DFT results

Si(111), with one OH on each top Si atom, after replacing 5.2 OH per nm² by F (1.15 nm² cell) was studied in r2SCAN+rVV10 (remark: this method missed its lab check on level shifts), where its valence band edge of the top half of the slab, referenced to the vacuum level equals -5.73 eV and its E_CBM − E_vac for the slab's top half equals -4.59 eV.
Within HSE06//r2SCAN+rVV10, GaN(10-10) with NH2 singly capping each uppermost Ga and H singly capping each uppermost N, 4.1 NH2 per nm² of which are substituted by F (simulation cell with a 0.99 nm² cross-section parallel to the surface) is found to have a valence band edge of the top half of the slab, referenced to the vacuum level of -7.30 eV and an E_CBM − E_vac for the slab's top half of -3.69 eV.